Computed values

| formula | space group | case | method | near-Fermi-level density of states (DOS, window half-width ≈ 0.2 eV) [states/eV per atom] |
|---|---|---|---|---|
| Nb₂Mo₃ (100) surface | C2/m | 13.0 Å thick | DFT (r2SCAN) | 0.710 |
| TaGeSi | P3₂12 | - | DFT (r2SCAN) | 0.357 |
| HfZr2N3 | I4/mmm | (001) surface, 13.7 Å film | DFT (r2SCAN) | 0.325 |
| K | - | slab cut parallel to the (001) plane, thickness ≈ 8 Å | DFT (PBE) | 0.910 |
| orthorhombic TiNiSi | Pnma | (100) surface, 12.3 Å film | DFT (LDA) | 0.614 |
| Ag2Al3 | C2/m | - | RPBE | 0.298 |
| TiVGeSi3 | C2 | (100) surface, 8.2 Å film | DFT (PBEsol) | 0.638 |
| CSi7 | Cm | (010) surface, 5.4 Å film | DFT (r2SCAN) | 0.190 |